DFT results

crystal	symmetry	system	theory	result
silicon (Si)	Fd-3m	ordered alloy with Be substituting for 1 of 16 Si atoms, neutral Si15Be cell of symmetry F-43m	r2SCAN meta-GGA	average lattice constant a (per host unit cell) 5.404 Å; misfit volume per Be solute atom with respect to the pure host -6.4 Å3
indium phosphide (InP)	F-43m	ordered alloy with Ga substituting for 1 of 4 In atoms, neutral In3GaP4 cell of symmetry P-43m	RPBE	average lattice constant a (per host unit cell) 5.901 Å